Task: estimate the transition-state theory on HSE06-D3(BJ)//r2SCAN+rVV10 (no better than guessing on published processes) result for the initial uptake of bis(acetylacetonato)dicarbonylruthenium with no inhibitor on Cu2O(100) with 5.6 bridging OH per nm² (a model of copper's native oxide) versus amorphous SiO2 with 4.1 OH per nm² (precursor at 10 Pa) (remark: r2SCAN+rVV10 missed its lab check on sticking probabilities; first steps on ideal surfaces, not a film's selectivity; one patch of a glass that a learned potential made; the slab has a lower form; this approach missed its lab check on selectivity; uptake on SiO2 is rough; uptake on oxidised Cu is rough).
Answer: log10 of the uptake rate on oxidised Cu over that on SiO2 (250 °C) 2.5 and log10 of the uptake rate on oxidised Cu over that on SiO2 (350 °C) 1.3